First-principles data

α-quartz SiO2 (P3221), C on O's site next to interstitial H, charge -1, C1 symmetry, local vibrational mode: the highest of 2, mainly a stretch of C-H by PBEsol at r2SCAN's lattice -> harmonic wavenumber 3095 cm-1
4H-SiC (P63mc), interstitial H next to interstitial O, 4H polytype, charge +1, Cs symmetry, local vibrational mode: the 3rd highest of 7, mainly a stretch of C-O by HSE06 at r2SCAN's lattice -> harmonic wavenumber 1203 cm-1
Si, H-H pair (H$_{i}$–H$_{i}$), charge 0, nearly D2d symmetry, local vibrational mode: the 2nd highest of 4, mainly a rattling of the whole H2 molecule by HSE06 at r2SCAN's lattice -> harmonic wavenumber (64-site cell, one k-point) 758 cm-1
β-Si$_{3}$N$_{4}$(0001) surface terminated with 6.0 NH$_{2}$ and 6.0 NH per nm², band of the torsion of NH2 bonded to Mo (one mode per cell) at the reacting site after the step N-MoCl4* + NH3 → N-MoCl3(NH2)* + HCl (earlier: MoCl5 binds at N-H and loses Cl as HCl; one surface proton had also moved), 1.5 nm² surface cell by r2SCAN+rVV10 (remark: such values missed their lab check in r2SCAN+rVV10; the product may have lower forms; less sure, as it couples to atoms that were held) -> harmonic wavenumber 529 cm-1, harmonic wavenumber with D in place of H 380 cm-1